DFT results

- a-Ta2O5 slab with 4.7 surface OH per nm², reaction O-H* + Hf(NMe2)4 → O-Hf(NMe2)3* + HNMe2 (Hf(NMe2)4 = tetrakis(dimethylamido)hafnium) at a full inhibitor layer of (dimethylamino)trimethylsilane (bound by SiMe3(NMe2) + H* → SiC3H9* + C2H7N; 3.9 per nm²), 1.27 nm² supercell, gas pressure 10 Pa: transition-state theory on rev-vdW-DF2//r2SCAN+rVV10 (remark: not checked against measurements; from a constrained structure, not a true saddle; one patch of a glass that a learned potential made; the slab has a lower form; with estimated vibrations) log10 of the surface reaction rate constant relative to the adsorbed state, k in s⁻¹, T = 250 °C -47.0
- the reaction Ni(Me-amd)* + H* → Ni* + HMe-amd* on Ni(111), HMe-amd: N,N'-dimethylacetamidine, Me-amd: N,N'-dimethylacetamidinate: rev-vdW-DF2 length of the breaking Ni-N bond in the transition state 3.16 angstrom, nitrogen-hydrogen distance in the activated complex (bond being formed) 1.40 angstrom, imaginary frequency of the transition state (magnitude, rigid slab) 1137 cm-1, q_Bader(ads) at the TS -0.24 e, zero-point energy correction to the forward activation energy -0.08 eV